DFT results

monoclinic HfO₂, nearest-neighbor Sc_Hf–Cuᵢ pair, charge +1, spin 1/2, about C1 symmetry, nucleus: O with 1 Cu at 1.93 Å and 3 Hf at 2.15 to 2.21 Å, 1.93 Å from the atom with the most spin | r2SCAN on HSE06 geometries | quadrupole coupling eQVzz/h of ¹⁷O: -3.36 MHz | net spin on the atom (in its Voronoi cell): 0.100 electrons
alpha-Al₂O₃ (space group R3̄c), nearest-neighbor N_O–Cuᵢ pair, charge +1, spin 1/2, about C1 symmetry, nucleus: O with 4 Al at 1.89 to 2.12 Å and 1 Cu at 2.04 Å, 2.04 Å from the atom with the most spin | r2SCAN on HSE06 geometries | quadrupole coupling eQVzz/h of ¹⁷O: 2.14 MHz | net spin on the atom (in its Voronoi cell): 0.037 electrons
monoclinic ZrO₂, nearest-neighbor La_Zr–Si_Zr pair, charge 0, spin 1/2, about C1 symmetry, nucleus: O with 1 O at 2.13 Å and 3 Zr at 2.19 to 2.27 Å, with the most spin | r2SCAN on HSE06 geometries (remark: a lower, rearranged state exists) | quadrupole coupling eQVzz/h of ¹⁷O: -10.7 MHz | net spin on the atom (in its Voronoi cell): 0.667 electrons